r²SCAN+D3(BJ)-ATM run on CaInAsO (space group P63mc) finished: formation enthalpy = -1.65 eV atom⁻¹
PET-OMat-S (machine-learned potential) run on ScVF6 (space group Fm-3m) finished: θ_D^el = 523.2 K
LDA run on Mg2CdCuS4 (space group R3m) finished: formation enthalpy = -0.90 eV atom⁻¹
r2SCAN run on B5N3P2 (space group Imm2) finished: orientationally averaged effective hole mass (harmonic average) = 0.356 m₀, G_Hill = 240.5 GPa, isotropic Young's modulus in the Voigt–Reuss–Hill (VRH) scheme = 546.5 GPa, Voigt-Reuss-Hill Poisson ratio ν_VRH = 0.136, H_V (empirical estimate) = 36.31 GPa
LDA run on AuNi (space group Pm-3m) finished: DOS near E_F (about ±0.2 eV) = 1.355 states/eV per atom, avg. Fermi velocity v_F = 2.566 10⁵ m/s
revTPSS run on Ti3MoGe2 (space group P-3m1) (remark: doubtful: it includes the strain energy of another functional's geometry) finished: formation enthalpy = -0.61 eV atom⁻¹
mBEEF run on FrTlI2 (space group R-3m) finished: cell volume per atom = 54.5 Å^3/atom
PET-OMat-S (machine-learned potential) run on Pt2AgB (space group R3m) (remark: without LO-TO splitting) finished: highest optical phonon frequency at Γ = 493 1/cm